Computed values

Formula & Space group & Case & Theory & Remark & Axial part b of the ¹⁸⁹Os hyperfine interaction (A∥ = a$_{iso}$ + 2b) [MHz] \\
\hline
rutile TiO$_{2}$ & P4$_{2}$/mnm, no. 136 & Os substituting for Ti, charge +2, spin 1, about C2h symmetry, nucleus: Os with 6 O at 1.87 to 1.95 Å, part of the defect and with the most spin & PBEsol on HSE06 geometries & transition-metal guests' couplings missed their lab check; the orbital term is left out, and may be large; the isotropic part lacks core polarization & 34.7 \\